crystal	system	method	remark	reacting H-Cl distance at the transition state [Å]	reacting Mo-O distance at the transition state [Å]	reacting O-H distance at the transition state [Å]	reacting Mo-Cl distance at the transition state [Å]
amorphous SiO2 with 4.1 OH/nm²	reaction O-H* + MoO2Cl2 → O-MoO2Cl* + HCl at a full inhibitor layer of dichlorodimethylsilane (bound by SiMe2Cl2 + H* → SiC2H6Cl* + HCl; 2.8 per nm²), lateral cell area: 1.45 nm²	r²SCAN+rVV10	one patch of a glass that a learned potential made; the slab has a lower form	1.41	2.03	1.41	2.78